Simulation summary

According to CCSD(T)//ωB97X-D3(BJ), the BBrI + Br channel of gas-phase BBr2I dissociation (remark: not checked against measurements) has a BDE(0 K) of 4.14 eV.
According to DFT-HSE06, N on O's site in amorphous In-Zn oxide (In:Zn = 2:1) (at an O site originally bonded to In at 2.05 Å, In at 2.11 Å, In at 2.13 Å) (remark: a learned potential made the glass; not checked against measurements, and a related check on crystals missed; one site in one model) has a (+/-) transition level above the valence band of 1.48 eV.
According to ωB97M-V//r2SCAN+rVV10, NO adsorbed on α-cristobalite SiO2(101) with 2.4 × 10¹⁴ OSiMe3 and 2.4 × 10¹⁴ OH per cm² (coverage 0.61 per nm², reacted: CH3NO (with CH3 from the surface, on Si)) (remark: not checked against measurements; one of several forms of this termination; other products may be lower) has a reactive adsorption energy from the gas (negative if exothermic) of -0.94 eV.
According to optB86b-vdW on r2SCAN geometries, Al migration by the vacancy mechanism in MoC [P-6m2] (on Mo's site, paired with a vacancy of Mo) (remark: not checked against measurements; activation energies built on it missed their lab check) has an activation energy for migration within the (001) plane of 2.68 eV, an upper limit on the migration energy for diffusion in all three dimensions of 3.43 eV and an energy of the highest solute–vacancy exchange transition state above the lowest-energy solute–vacancy pair of 0.99 eV.
At the DFT-HSE06 level, N on O's site next to N on O's site in monoclinic HfO2 [P21/c] (charge -1, spin 1/2, on the O site with 4 Hf at a mean 2.20 Å and the O site with 4 Hf at a mean 2.20 Å, about Ci symmetry, nucleus: Hf with 6 O at 2.06 to 2.27 Å and 1 N at 2.23 Å, 2.23 Å from the atom with the most spin, mean of 2 alike) (remark: this charge is never the stable one; the isotropic part lacks core polarization) shows a ¹⁷⁷Hf Fermi contact hyperfine interaction of 19.6 MHz and a ¹⁷⁷Hf dipolar HFC A_dip (A∥ = A_iso + 2A_dip) of 3.39 MHz.
According to scalar-relativistic LDA, a free pair of neutral argon and osmium atoms (zero of energy at infinitely separated atoms, lowest electronic state obtained) (remark: not checked against measurements; lacks spin-orbit coupling, which matters here) has an interatomic potential energy U(r) at r = 2.8 Å of -0.035 eV, an interatomic potential energy U(r) at r = 3 Å of -0.066 eV and an interatomic potential energy U(r) at r = 3.25 Å of -0.076 eV.
At the rev-vdW-DF2 with spin-orbit coupling level, a stack of two α-In2Se3-type In2S3 quintuple layers in the AbBcA BaCcB configuration with their tetrahedrally coordinated sides at the outer surfaces (planes listed from the bottom, A/B/C for anions, doped via symmetric top and back gates, Fermi-Dirac smearing of 300 K, atomic coordinates frozen) (remark: not checked against measurements; rough if the carriers fill a light pocket) shows a height of the Fermi level above the top of the valence band at 3×10¹³ holes per square centimeter of 33 meV, a height of the Fermi level above the top of the valence band at 1×10¹³ holes per square centimeter of 64 meV, a height of the Fermi level above the top of the valence band at 0.3×10¹³ holes per square centimeter of 96 meV, an electron chemical potential referenced to the conduction band minimum (CBM) at n2D = 0.3×10¹³ cm⁻² of 34 meV, an electron chemical potential referenced to the conduction band minimum (CBM) at n2D = 1×10¹³ cm⁻² of 102 meV and an electron chemical potential referenced to the conduction band minimum (CBM) at n2D = 3×10¹³ cm⁻² of 282 meV.
At the DFT-r2SCAN level, hexagonal ruthenium metal [P6_3/mmc, #194] (compressed along the [10-10] axis, cell otherwise free to relax) shows a lateral strain ε_lat parallel to [-12-10] at 0.8% axial shortening of 0.2 %, a lateral strain ε_lat parallel to [-12-10] at 2% axial shortening of 0.6 %, a lateral strain ε_lat parallel to [-12-10] at 4% axial shortening of 1.3 %, a lateral strain ε_lat parallel to [-12-10] at 6% axial shortening of 2.1 %, a lateral strain ε_lat parallel to [-12-10] at 8% axial shortening of 3.3 % and a lateral strain ε_lat parallel to [-12-10] at 10% axial shortening of 5.0 %.
According to PBEsol on HSE06 geometries, Li on Zn's site next to interstitial H in InGaZnO4 [P2/m] (Ga and Zn ordered in rows, charge +1, spin 1/2, about C1 symmetry, nucleus: Zn with 4 O at 1.93 to 1.98 Å, 2.53 Å from the atom with the most spin) (remark: the isotropic part lacks core polarization) has an a_iso(⁶⁷Zn) of -9.78 MHz and an axial hyperfine parameter b(⁶⁷Zn) (where A∥ = a + 2b) of 3.07 MHz.
At the r2SCAN+rVV10 level, a surface Co atom (bonded to H and 7 Si; 0.5 Å below the adsorbate-free surface's top heavy atom) beside reacted SiHMe3 (split into C3H9Si (on Co) and H (on Co and Si)) on uncovered (111) face of CoSi2 with a terminal silicon–cobalt–silicon trilayer (coverage = 0.91/nm2) (remark: other products may be lower) shows a Co-H bond distance of 1.60 Å, a length of the shortest cobalt–silicon bond of 2.24 Å and a largest bonded Co–Si distance of 2.37 Å.
At the transition-state theory on r2SCAN+rVV10 level, the etch step *WBr + *Br → WBr2(g) (the W is an adatom, and takes Br from the terrace) on W(110) with a terrace Br density of 0.9 per nm² (periodic surface cell, 1.13 nm² in area) (remark: not checked against measurements; a higher saddle may lie on the way; the initial surface has a lower form; the products lie above the transition state) shows a decimal logarithm of the rate constant for surmounting the barrier (s⁻¹) at T = 25 °C of 6.7, a decimal logarithm of the rate constant for surmounting the barrier (s⁻¹) at T = 250 °C of 9.3 and a decimal logarithm of the rate constant for surmounting the barrier (s⁻¹) at T = 600 °C of 10.6.
At the HISS + transition-state theory with a kT/h prefactor level, O vacancy near the amorphous Al2O3/amorphous InGaZnO4 interface (6.4 Å into the amorphous InGaZnO4 from interface 1, total charge 0, reaction: the O vacancy + H2 → 2 H on its cations) (remark: one path at one site in one model; an end point may not be fully relaxed; more than one step, with one saddle converged; not checked against measurements) shows a log10(k_forward [s⁻¹]), ZPE included, at 125 °C of -7.7, a log10(k_forward [s⁻¹]), ZPE included, at 400 °C of 1.0, a log10 of the reverse-reaction rate per second with zero-point vibrational energy correction, 125 °C of -3.2 and a log10 of the reverse-reaction rate per second with zero-point vibrational energy correction, 400 °C of 3.6.
According to r2SCAN+rVV10, initially bare Pt(110), after adsorbing 4.6 Cl per nm² (0.87 nm² cell) (remark: its electronic state is in doubt; r2SCAN+rVV10's magnetism here may be an artefact) has a back-bond scission count per cell of 0.0.
According to DFT-PBEsol, interstitial C at the coincidence interface of B20 CoSi(001) with Ti-terminated TiN(111) (one solute atom per 1.15 nm², matched at 6:15 surface cells, rotated by 0°, TiN strained by 1.5% and -2.4%) (remark: the same calculation in r2SCAN missed its lab check; an idealized interface, with no sites tried inside the TiN; the interface was relaxed in a higher electronic state; the conductor would break within itself first) has a Rice-Wang change in work of separation per solute atom, solute on the TiN fracture surface (negative if embrittling) of -0.14 eV.
At the CCSD(T)//PBE0-D3(BJ) level, the gas-phase reaction SbH2(OH) → SbH + H2O (remark: not checked against measurements) shows a reaction enthalpy change, ΔH_rxn (298 K) of 78.8 kJ/mol.
At the r2SCAN+rVV10//rev-vdW-DF2 level, the surface reaction CHCCHC_ads → CCHC_ads + CH_ads over Ir(111) (remark: not checked against measurements) shows a reaction energy with each species adsorbed separately of -0.08 eV.